Task: estimate the HSE06 result for Rh_{i} in β-Si3N4 (charge 0, spin 1/2, about C1 symmetry, nucleus: N with 3 Si at 1.75 Å and 1 Rh at 2.38 Å, 2.38 Å from the atom with the most spin).
Answer: ¹⁴N A-tensor eigenvalue of smallest magnitude 3.94 MHz, nitrogen-14 hyperfine interaction tensor eigenvalue with the middle absolute value 4.05 MHz, largest-magnitude principal component of the nitrogen-14 hyperfine interaction 8.54 MHz and core-polarization contribution to the ¹⁴N isotropic hyperfine coupling constant -1.08 MHz

Task: estimate the r²SCAN result for cubic Ru (Fm-3m) (fully relaxed (001)[100] shear deformation) (remark: past the first instability in r2SCAN).
Answer: relative volume change at 22.8% shear strain 4.1 %, relative volume change at 23.6% shear strain 4.3 % and relative volume change at 24.5% shear strain 4.6 %

Task: estimate the PBEsol + Kubo-Greenwood result for randomly distributed W_Ni substitutional defects in orthorhombic NiSi (Pnma) (concentration 12% on the nickel sublattice, 6.2 per 100 sites overall, frozen ions, orientationally averaged) (remark: a cell changed shape, which a film might not allow).
Answer: residual (zero-temperature) resistivity 147 μΩ cm and specific residual resistivity of the defects ρ0/c 24 μΩ cm per % of sites

Task: estimate the HSE06 ΔSCF on HSE06+D3(BJ) geometries result for an O atom (bonded to 1 O at 1.46 Å and 3 Hf at 2.09 to 2.29 Å; 1.5 Å from the defect's centre; 2.4 Å into the amorphous HfO2 from the interface) at an O dangling bond (backed by three Hf) (charge +1; 1.5 Å into the amorphous HfO2 from the interface) in a stack of single-layer MoS2 with an amorphous HfO2 overlayer (remark: atoms' shifts narrowly missed their lab check; one small model of the interface; the defect has rebonded away from its first site).
Answer: core-level shift (CLS) of O 1s from its mean binding energy inside the pristine (defect-free) amorphous HfO2 3.07 eV

Q: What does optB88-vdW on rev-vdW-DF2 geometries give for an ordered monolayer of the carboxylic acid C13H26O2 (R-COOH → RCOO* + ½ H2, R = dodecyl) on clean Al(111) (1-molecule cell, 4.84 molecules/nm²) (remark: not checked against measurements; a thicker slab binds a little more weakly)?
A: The grafting energy per molecule from the vapour onto the ungrafted surface (favourable when negative) is -3.24 eV.

Q: What does ωB97M-V//r2SCAN+rVV10 give for the ligand transfer F* + SiCl(CH3)3 → Cl* + SiF(CH3)3, which hands Cl to a top Al atom (originally bonded to 2 O and 2 F) on amorphous Al2O3 with 7.2 F per nm² (1.11 nm² cell) (remark: not checked against measurements; one patch of a glass that a learned potential made; the surface is metastable, as it has a lower form)?
A: The most strongly bound state energy found, relative to the isolated reactants is -1.41 eV and the ΔE_reaction, most strongly bound state found to noninteracting products is 1.23 eV.

Task: estimate the r²SCAN result for an O atom (bonded to 2 In and 2 Ga; 2.88 Å from the defect) at an O vacancy (charge +2; the missing O was bonded to 3 Ga; nearest metals Ga at 2.0 Å, Ga at 2.2 Å, Ga at 2.3 Å, Ga at 3.2 Å and In at 3.5 Å) in a-InGaO (In:Ga = 1:1) (remark: such values missed their lab check; a learned potential made the glass).
Answer: ¹⁷O C_Q 3.38 MHz and electric field gradient asymmetry parameter 0.59

Task: estimate the PBE0-D3(BJ) on r2SCAN+rVV10 geometries result for the reaction Si-C + CH3OH → Si-OCH3 + H-C of one molecule with one Si-C bond in non-crystalline SiC hydrogenated to 42 at.% H (cell formula Si40C44H60) (lowest among the bonds of this kind examined) (remark: the same calculation in r2SCAN+rVV10 missed its lab check on reaction energies; the glass is a bond-switching model).
Answer: ΔEr with respect to the isolated gas molecule and the empty glass host (exothermic if < 0) -1.65 eV

Q: What does r²SCAN give for a Zn atom (bonded to 4 O; 3.57 Å from the defect) at interstitial H (charge -1; as H on metal; nearest metals Zn at 1.6 Å, Zn at 1.9 Å, Zn at 2.7 Å, Ga at 2.9 Å and Zn at 3.3 Å) in amorphous InGaZnO_x (In/Ga/Zn molar ratio 1/3/6) (remark: such values missed their lab check; a learned potential made the glass; usually not the lowest form at this charge; includes a lasting rearrangement of the glass)?
A: The ⁶⁷Zn quadrupole coupling constant (C_Q) is 34.3 MHz and the electric field gradient asymmetry parameter is 0.74.

Task: estimate the HSE06 result for interstitial potassium near the interface between amorphous SiO2 and the underlying amorphous InGaZnO4 (2.0 Å into the amorphous SiO2 from interface 2, bonded to 6 O at charge +1) (remark: one site in one model; shallow levels aren't counted).
Answer: equilibrium charge state over the entire bandgap of amorphous InGaZnO4 1 e

Task: estimate the r2SCAN+rVV10 result for zinc-blende-type Zn0.67Mg0.33O alloyed with In, with cation-site fractions of 12.5% In and 6.25% compensating vacancies (fully relaxed, single Zn23Mg16In6O48 SQS).
Answer: average volume per cation 23.82 Å^3

Task: estimate the r²SCAN result for interstitial Rh in amorphous MgSiO3 (total cell charge 0, mean over cells of the lowest-energy site) (remark: not checked against measurements; a learned potential made the glass; the glass settled further in some cells).
Answer: solution energy with bulk rhodium as the reference state 3.13 eV and solution energy relative to a free Rh atom -2.28 eV